C₄H₁₆Mn₂N₂O₁₄P₂ (#14) | r2SCAN+U+rVV10 | absolute value of eQV_zz/h at the manganese nucleus 12.0 MHz | frequency of the uppermost Mn NQR line 3.43 MHz | Vzz(P) 3.66 ×10²¹ V/m² | η of the EFG at P 0.15
CuCo(SO4)2 (P21/c) | HSE06 | calculated VBM–CBM gap 3.2 eV
KAgCoCl₆ (#5) | r2SCAN+U+rVV10 | formation enthalpy -1.0 eV per atom
MnAgZn (P4/nmm) | r²SCAN | shear modulus G 30.3 GPa | tensile modulus 82.0 GPa | Poisson's ratio ν 0.35 | density 8.27 g/cm3 | bulk modulus B 93.5 GPa | universal elastic anisotropy (AU) 8.2
tantalum hemicarbide (#60) | r²SCAN | Im ε_inter at ħω = 0.5 eV 56 | Im ε_inter at ħω = 0.75 eV 41 | Im ε_inter at ħω = 1 eV 35 | Im ε_inter at ħω = 1.25 eV 32 | Im ε_inter at ħω = 1.5 eV 27 | Im ε_inter at ħω = 2 eV 20
V₆WGe (#38) | r²SCAN | Im ε_inter at ħω = 0.5 eV 72 | Im ε_inter at ħω = 0.75 eV 62 | Im ε_inter at ħω = 1 eV 57 | Im ε_inter at ħω = 1.25 eV 46 | Im ε_inter at ħω = 1.5 eV 33 | Im ε_inter at ħω = 2 eV 24
PbHS (#14) | r2SCAN+rVV10 | average volume per atom 24 Å3/atom
Pd₆CuAl₂ (#69) | r²SCAN | K0 172 GPa
In₂NbCl₆ (#14) | r2SCAN+rVV10 | closest Nb–Cl contact distance 2.38 Å | closest In–Cl contact distance 3.13 Å
RhIrBi₆ (#2) | r2SCAN+rVV10 | unscreened plasma frequency 3.09 eV | root mean square (RMS) electron velocity on the Fermi surface 4.53 ×10⁵ m/s | λ × ρ0 25.2 ×10⁻¹⁶ Ω m² | ωp,min 2.68 eV | plasma frequency along the direction where it is highest 3.63 eV | resistivity × MFP along the best axis 19.3 ×10⁻¹⁶ Ω m²
Ca2Ni4SnGe3 (P-4m2) | r²SCAN | occupation n_3d per Ni atom 8.9 | occupied Ni 3d band center relative to the Fermi level -1.97 eV | occupation n_5s per Sn atom 1.4 | occupied Sn 5s band center relative to the Fermi level -7.94 eV | occupation n_5p per Sn atom 3.0 | occupied Sn 5p band center relative to the Fermi level -3.57 eV
K₂BaYF₈ (#119) | r²SCAN | Vzz(Ba) -4.38 ×10²¹ V/m² | η of the EFG at Ba 0.00 | absolute value of eQV_zz/h at the barium nucleus 25.0 MHz | frequency of the uppermost Ba NQR line 12.5 MHz | Vzz(Y) 1.08 ×10²¹ V/m² | η of the EFG at Y 0.00